First-principles data

rev-vdW-DF2 predicts that trigonal TaZrSeTe3 (P3m1, No. 156) ((0001) in-plane biaxial strain of +1%) has a volume per atom of 28.3 A^3/atom. HSE12s gives Sc2PtPd (P4/mmm) an elastic stiffness coefficient c13 of 114.1 GPa, an elastic stiffness coefficient c33 of 145.9 GPa, an elastic stiffness coefficient c44 of 46.67 GPa, a Poisson's ratio (Voigt–Reuss–Hill average) of 0.365, an aggregate compressional wave velocity VP of 4.467 km/s and a polycrystalline transverse sound velocity of 2.060 km/s. DFT-LDA predicts that cubic AuCo4Sc (F-43m, No. 216) has a net magnetization of 0.84 μ_B/atom. DFT (r2SCAN) predicts that Mg2SiGeAs4 (I-4) has an aggregate compressional wave velocity VP of 5.183 km/s, a polycrystalline transverse sound velocity of 2.824 km/s and a Debye temperature (elastic) of 325.2 K. PBEsol0 gives Sc2In2AlN5 (R3m) a calculated direct band gap of 4.284 eV. SOGGA predicts that In4P3Bi (Amm2) has a frequency of the lowest Γ-point optical mode (negative values denote imaginary frequencies) of 13.60 cm-1. hybrid DFT (HSE06) gives Ba2IrNiO6 (Fm-3m) (+1% biaxial strain in the (001) plane) (remark: doubtful: two programs disagree under PBEsol) a net magnetization of 0.50 μ_B/atom. AM05 gives hexagonal GaZr4SiC2 (P-6m2, No. 187) a formation energy per atom of -0.81 eV atom⁻¹. DFT (r2SCAN) gives rhombohedral In2YCsBr6 (R3, No. 146) a low-frequency dielectric constant of 12.6. MS-B86bl predicts that rhombohedral TiMo2S3Se3 (R3, No. 146) (with the lattice vectors of Zr2TiS3Se3) has a net magnetization of 0.44 μ_B/atom. DFT (PBEsol) gives BaCaIrAgN (Imma) a bulk elastic modulus of 74 GPa. DFT (r2SCAN) gives SrAu2O4 (I41/a) a frequency of the lowest Γ-point optical mode (negative values denote imaginary frequencies) of 103.8 cm-1, a directionally averaged lattice thermal conductivity κL at 300 K of 14.69 W/(m K), a κL perpendicular to c at 300 K of 13.49 W/(m K), a c-axis lattice thermal conductivity at 300 K of 17.09 W/(m K) and an average κL at 300 K (isotopically pure) of 14.71 W/(m K).